Simulation summary

- orthorhombic AgCd₂AlS₄ (Aem2, No. 39): SevenNet-0 (machine-learned potential) polycrystalline shear modulus in the Voigt-Reuss-Hill approximation 15.86 GPa, E_Hill 43.27 GPa, maximum phonon frequency at Γ (simulation cell) 429.3 cm⁻¹, relative energy E_rel (reference: I-42m ordering) 38.84 meV per atom, Poisson's ratio from the Hill-averaged bulk and shear moduli 0.364, polycrystalline longitudinal sound velocity 4.194 km/s